* NbWO4 (space group P21/c), at 4 GPa: GGA-PBE volume 11 Å³ per atom
* bcc Fe (space group Im-3m): GGA-PBEsol density of states within about 0.2 eV of the Fermi level 0.940 states/eV per atom, mean Fermi velocity 4.128 10⁵ m/s, spin polarisation near the Fermi level 46.28 %, shear modulus (Hill average) 104.2 GPa, Young's modulus (Hill average) 270.8 GPa, elastic constant C11 321.2 GPa [measured: shear modulus = 81.6 GPa (293 K), Young's modulus = 200 GPa (bcc, average), C11 = 230 GPa (single crystal, 300 K)]
* ordered CuInS1.5Se0.5 (space group C2): PET-OMAD-S+D3(BJ) (machine-learned potential) energy of formation -0.5 eV per atom
* ordered Sn0.25Ge0.25Si0.5O2 (space group Pm), at p = 2.5 GPa: rigid-ion Morse (force field) volume 9 Å³ per atom
* AlCu (space group R-3m), -0.5% biaxial strain in the (10-10) plane: r²SCAN (remark: doubtful) mean Fermi velocity 8.066 10⁵ m/s
* Fe3Al2VO8 (space group C2/m): PBE+U lattice constant a 10.15 Å, lattice constant b 5.886 Å, lattice constant c 6.014 Å, β of the conventional cell 124.4 °
* WSe3 (space group P4/nmm): GGA-PBE (remark: doubtful) density of states within about 0.2 eV of the Fermi level 0.216 states/eV per atom
* AgCrHfS4 (space group P2/m), ε_[100] = +0.8%, uniaxial: GGA-PBE largest spin moment on one atom 3.170 μB